First-principles data

* ordered OsOBr0.5Cl1.5 (C2): rev-vdW-DF2 energy of mixing from OsOCl2 and OsOBr2 in the Immm structure 2.210 meV/atom